DFT results

## Ca2CuAu2 (space group Immm)
DFT-r2SCAN results
permittivity at 633 nm (ε1): -12
permittivity at 633 nm (ε2): 6.4